Simulation summary

compound	symmetry	method	mean atomic volume [A^3/atom]
HfSnS₂Se₂	P2/m	vdW-DF2	27.3